Calculated properties

Task: estimate the RPBE result for Al3InN4 (P3m1, No. 156) (remark: doubtful: the cell and its end members may not have kept one structure).
Answer: AlN–InN mixing energy (P63mc endmembers as reference) 95.68 meV/atom

Q: What does PBE give for RbBr (P4/mmm) (under +1% of biaxial strain in the (001) plane)?
A: The calculated largest eigenvalue gap in the neighborhood of the Fermi level is 4.415 eV and the calculated ε(lowest unoccupied) − ε(highest occupied) is 4.415 eV.
In the lab, unstrained RbBr (rock salt, Fm-3m) shows a band gap of 7.2 eV (mostly low-temperature values).